First-principles data

gas-phase dissociative ionization e⁻ + BH(NEtMe) → B(NEtMe)⁺ + H + 2 e⁻ / B2GP-PLYP-D3(BJ)//ωB97X-D3(BJ) (remark: not checked against measurements) / 0 K thermochemical limit for the reaction 10.97 eV
the gas-phase ion-pair formation e⁻ + C2F5Cl → CF2Cl⁺ + CF3⁻ + e⁻, parent molecule: chloropentafluoroethane / B2GP-PLYP-D3(BJ)//ωB97X-D3(BJ) (remark: not checked against measurements) / 0 K thermochemical limit for the reaction 10.67 eV
gas-phase ion-pair formation e⁻ + TiCl2(NMe2) → TiCl(NMe2)⁺ + Cl⁻ + e⁻ / PBE0-D3(BJ)//ωB97X-D3(BJ) (remark: not checked against measurements) / 0 K thermochemical limit for the reaction 8.01 eV
the gas-phase dissociative electron attachment e⁻ + VO(OH) → V(OH)⁻ + O / B2GP-PLYP-D3(BJ)//ωB97X-D3(BJ) (remark: not checked against measurements) / 0 K thermochemical limit for the reaction 5.94 eV
reaction CrOCl3(g) + e⁻ → CrOCl2⁺(g) + Cl⁻(g) + e⁻ / r2SCAN-D4//ωB97X-D3(BJ) (remark: not checked against measurements) / 0 K thermochemical limit for the reaction 9.20 eV
gas-phase dissociative ionization e⁻ + AsH2Et → AsH2⁺ + C2H5 + 2 e⁻ / B2GP-PLYP-D3(BJ)//ωB97X-D3(BJ) (remark: not checked against measurements) / 0 K thermochemical limit for the reaction 11.86 eV
PtI(g) + e⁻ → Pt(g) + I⁻(g) / r2SCAN-D4//ωB97X-D3(BJ) (remark: not checked against measurements; includes a large, rough spin-orbit shift; a ground state's spin is unsure) / 0 K thermochemical limit for the reaction -0.40 eV
gas-phase dissociative electron attachment e⁻ + InMe2(OSiMe3) → InMe2 + OSiMe3⁻ / PBE0-D3(BJ)//ωB97X-D3(BJ) (remark: not checked against measurements) / 0 K thermochemical limit for the reaction 1.29 eV
gas-phase electron-impact dissociative ionization e + SiO(OH) → Si(OH)⁺ + O + 2e / B2GP-PLYP-D3(BJ)//ωB97X-D3(BJ) (remark: not checked against measurements) / 0 K thermochemical limit for the reaction 12.28 eV
ionizing electron–InH3(OH2) collision producing InH3 + H2O⁺ + 2e in the gas phase / ωB97M-V//ωB97X-D3(BJ) (remark: not checked against measurements) / 0 K thermochemical limit for the reaction 12.91 eV
gas-phase EI fragmentation pathway WCl4Br + e⁻ → WCl3Br + Cl⁺ + 2e⁻ / r2SCAN-D4//ωB97X-D3(BJ) (remark: not checked against measurements) / 0 K thermochemical limit for the reaction 15.93 eV
reaction AlCl(NH2)2(g) + e⁻ → Al(NH2)2⁺(g) + Cl⁻(g) + e⁻ / PBE0-D3(BJ)//ωB97X-D3(BJ) (remark: not checked against measurements) / 0 K thermochemical limit for the reaction 8.31 eV
gas-phase dissociative electron attachment e⁻ + AlMe3(C2H4) → AlMe2(C2H4) + CH3⁻ / ωB97M-V//ωB97X-D3(BJ) (remark: not checked against measurements) / 0 K thermochemical limit for the reaction 2.68 eV
the gas-phase dissociative electron attachment e⁻ + MoO2F2 → MoOF2 + O⁻ / CCSD(T)//ωB97X-D3(BJ) (remark: not checked against measurements; some of this molecule's thresholds have a large triples correction) / 0 K thermochemical limit for the reaction 5.03 eV
gas-phase dissociative ionization e⁻ + PMe2(iPr) → PMe(iPr)⁺ + CH3 + 2 e⁻ / r2SCAN-D4//ωB97X-D3(BJ) (remark: not checked against measurements) / 0 K thermochemical limit for the reaction 10.24 eV
the gas-phase dissociative ionization e⁻ + TiF4(OMe2) → TiF4 + Me2O⁺ + 2 e⁻ / PBE0-D3(BJ)//ωB97X-D3(BJ) (remark: not checked against measurements) / 0 K thermochemical limit for the reaction 10.15 eV